Computed values

[r2SCAN] hexagonal Hf3Mo3GeAs2 (space group P-62m): Fermi velocity = 2.51 10⁵ m/s